Simulation summary

Q: What does r²SCAN give for AgH2OCl (space group No. 51) (-2% (001) biaxial strain) (remark: doubtful)?
A: The hole eff. mass (directional harmonic avg.) is 1.150 m0.

Task: estimate the GAM result for C2Cl16Si6 (space group No. 2) (under 4.5 GPa pressure) (remark: doubtful).
Answer: hole eff. mass (directional harmonic avg.) 2.600 m0

Task: estimate the GGA-PBEsol result for Mg2ZrPbO6 (space group No. 146) (+3% (0001) biaxial strain) (remark: doubtful).
Answer: hole eff. mass (directional harmonic avg.) 1.160 m0

Task: estimate the PBEsol+U result for spinel zinc gallate.
Answer: hole eff. mass (directional harmonic avg.) 1.719 m0